Calculated properties

Task: estimate the DFT (LDA) result for GaCo$_{3}$Fe$_{2}$ (P$\bar{3}$m1).
Answer: density of electronic states g(E) within roughly 0.4 eV on either side of the Fermi level 0.779 states/eV per atom, spin polarisation of the electronic states near the Fermi level -47.74 % and maximum spin magnetic moment on a single atom 2.722 μB

Q: What does DFT (PBEsol) give for a Si-for-C substitution (Si$_{\mathrm{C}}$) (next to 3 Nb and 3 V) in VNb$_{4}$TaC$_{3}$ (P3m1) (1/12 substitution)?
A: The density of electronic states g(E) within roughly 0.4 eV on either side of the Fermi level is 0.564 states/eV per atom.

Task: estimate the hybrid DFT (HSE06) result for Al$_{3}$Fe$_{5}$B$_{2}$ (P4/mbm).
Answer: density of electronic states g(E) within roughly 0.4 eV on either side of the Fermi level 0.256 states/eV per atom, spin polarisation of the electronic states near the Fermi level -21.74 % and maximum spin magnetic moment on a single atom 2.453 μB

Task: estimate the MS2 result for a neutral Ba vacancy (V$_{\mathrm{Ba}}$) (8-fold site) in AlBa$_{2}$Te$_{4}$ (P2$_{1}$/m) (28-atom supercell) (remark: doubtful: the cells may differ in a second way, such as a distortion that only some of them made, so their differences needn't come from the stated change).
Answer: density of electronic states g(E) within roughly 0.4 eV on either side of the Fermi level 0.474 states/eV per atom

Task: estimate the hybrid DFT (HSE06) result for a neutral Si-on-Zn antisite in CaAgZnSi2 (I-4m2) (25-atom cell).
Answer: density of electronic states g(E) within roughly 0.4 eV on either side of the Fermi level 0.170 states/eV per atom

Q: What does HISS give for a Hf-for-Zr substitution (Hf$_{\mathrm{Zr}}$) (site 5 of 7) in TaZr$_{7}$C$_{4}$N$_{4}$ (Pm) (dopant: Hf, 14.3%)?
A: The density of electronic states g(E) within roughly 0.4 eV on either side of the Fermi level is 0.219 states/eV per atom.

Task: estimate the HSE12 result for AgCu7 (Cmmm).
Answer: density of electronic states g(E) within roughly 0.4 eV on either side of the Fermi level 0.205 states/eV per atom

Q: What does DFT (PBEsol) give for a neutral Pd interstitial in Ba6PdAg5 (C2/m) (36-atom cell)?
A: The density of electronic states g(E) within roughly 0.4 eV on either side of the Fermi level is 0.700 states/eV per atom.

Q: What does rev-vdW-DF2 give for a Pb-for-Cu substitution (Pb$_{\mathrm{Cu}}$) in CuAuBa$_{2}$As$_{2}$ (P$\bar{6}$m2) (1/4 substitution)?
A: The density of electronic states g(E) within roughly 0.4 eV on either side of the Fermi level is 0.267 states/eV per atom.

Task: estimate the TASK result for a Cu-for-Ga substitution (Cu$_{\mathrm{Ga}}$) in Al$_{2}$GaCo$_{3}$ (P4/mmm) (1/4 substitution).
Answer: density of electronic states g(E) within roughly 0.4 eV on either side of the Fermi level 0.375 states/eV per atom

Q: What does hybrid DFT (HSE06) give for SnSi7 (P21/m)?
A: The density of electronic states g(E) within roughly 0.4 eV on either side of the Fermi level is 0.105 states/eV per atom.

Task: estimate the r2SCAN+D3(BJ) result for an Au-for-Ir substitution (Au$_{\mathrm{Ir}}$) in ZnIrMg (Imma) (dopant: Au, 8.33%).
Answer: density of electronic states g(E) within roughly 0.4 eV on either side of the Fermi level 0.462 states/eV per atom